DFT results

[HSE06] Au3Sn3BiSb2 in P1 (remark: doubtful: it includes the strain energy of another functional's geometry): E_mix (ref. AuSnSb and AuSnBi, both R3) = -0.450 meV atom⁻¹